Simulation summary

Task: estimate the r²SCAN+D3(BJ) result for ScYNa2SeS3 [No. 6] (remark: doubtful: it includes the strain energy of another functional's geometry).
Answer: E_f -2.11 eV atom⁻¹

Task: estimate the HSE result for Zr4Ag4AlGa3 [Imm2] (remark: doubtful: the cell and its end members may not have kept one structure).
Answer: mixing energy relative to ZrAgAl and ZrAgGa in the P-6m2 structure -0.158 meV atom⁻¹

Task: estimate the HSE result for half-Heusler BiPdSc.
Answer: computed lowest direct bandgap 0.576 eV

Q: What does r²SCAN give for InGa4P5 [I-4] (remark: doubtful)?
A: The conduction-band effective mass is 0.33 m_e.

Q: What does rVV10 give for SbRh3 [No. 221]?
A: The average DOS within approximately ±0.2 eV of the Fermi level is 0.591 states/eV per atom and the mean magnitude of the group velocity on the Fermi surface is 3.141 10⁵ m/s.

Q: What does DFT-LDA give for Mn2MgSe2Te [No. 44] (remark: not the ground state; doubtful: it includes the strain energy of another functional's geometry)?
A: The E_f is -0.16 eV atom⁻¹.

Task: estimate the GGA-PBEsol result for Y6C2NO3 [No. 12] (at 2 GPa) (remark: without LO-TO splitting).
Answer: highest-frequency Γ mode without LO–TO splitting 562 cm⁻¹

Q: What does GGA-PBEsol give for AlCd2AgSe4 [No. 121]?
A: The cell volume per atom is 26.0 Å³ per atom.